First-principles data

Compound, Space group, System, Theory, Remark, Result
"Ru(0001), with a quarter layer of O in hcp hollows (2×2)", -, "C atom (bonded to H and 2 C) of intact adsorbed acetylacetone (enol), coverage 0.99 per nm²", r²SCAN on r²SCAN+rVV10 geometries, -, "ground-state Bader charge of C 0.14 e; C Bader charge (core-hole state, incl. hole charge) -1.29 e; number of electrons gained by the adsorbate on core-hole formation from Bader analysis, which overestimates the charge transfer 0.75"
InGaZnO4 in the amorphous state, -, O atom (of those within 4 Å) whose 1s level changes most at an O vacancy (charge +2), r2SCAN meta-GGA, such values missed their lab check; a learned potential made the glass; some sites include a lasting rearrangement of the glass, "absolute value of C_Q(¹⁷O), averaged over the 3 sites with 1 In + 2 Zn coordination 3.81 MHz"
the reaction Ni(EtCp)2* → Ni(cyclo[C(CHCH3)CHCHCHCH])(EtCp)* + H* on Ni-terminated δ-Ni2Si(100) (axes b < a < c), -, -, optB88-vdW//rev-vdW-DF2, this method puts whole depositions too far uphill, reaction energy with each species adsorbed separately -2.10 eV
the reaction BHBr* → BBr* + H* on Mo(110), -, -, rev-vdW-DF2, -, "boron-hydrogen distance in the activated complex (bond being broken) 1.72 Å; ν‡ (magnitude of the imaginary frequency, fixed slab) 654 cm⁻¹; q_Bader(ads) at the TS -0.84 e; zero-point energy contribution to the forward activation barrier -0.08 eV"
"bare Al(100) following oxygen adsorption, 12.6 × 10¹⁴ cm⁻² O added", -, "removal of one surface atom as Al(g), 1.27 nm^2 surface supercell", RPBE//r²SCAN+rVV10, "not checked against measurements; a rebuilt layer, which a real surface needn't reach; an upper bound", "energy cost of removal at the easiest site found, with any ligands abstracted from the surface 5.10 eV"
"dimerized Si(100) slab (2×1 reconstruction, one terminal H per dimer atom)", -, "band of the symmetric C-H stretch of CH3 bonded to O (2 modes per cell) at the reacting site after the step Si-H* + Si(nPr)(OMe)3 → Si-Si(nPr)(OMe)2* + MeOH, supercell cross-section 1.2 nm²", r²SCAN+rVV10, "not checked against measurements; this method's intensities are noisy on Si and Ge, and weak ones by twofold or more; the product may have lower forms", I_IR per cell (E ⊥ surface) 29 km/mol
"adsorbed SF6 on a dried amorphous SiO2 surface having strained, exposed Si atoms and 1.4 free OH groups per nm²", -, molecularly adsorbed at 0.69 per nm², HSE06-D3//r²SCAN+rVV10, "the same calculation in r2SCAN+rVV10 missed its lab check; one small patch, and a learned potential made the glass; the surface is metastable, as it has a lower form", "E_slab+ads − E_slab − E_ads,free -0.32 eV"
wurtzite AlN, P63mc, "Si on Al's site, charge +1, no free-carrier scattering, 1e20 defects/cm³, averaged over directions", PBEsol (partly with r²SCAN force constants) + T-matrix and Boltzmann transport, the same calculation in r2SCAN missed its lab check on dopants that give free carriers; the defect's scattering is probably a little low, LTC at room temperature with the defect modelled solely by changes in interatomic force constants 276 W/m·K